DFT (LDA) run on NaAlSnPbO6 [R3] (remark: doubtful: it includes the strain energy of another functional's geometry) finished: alloy formation enthalpy from the R3 parent compounds NaAlPb2O6 and NaAlSn2O6 = -6.948 meV/atom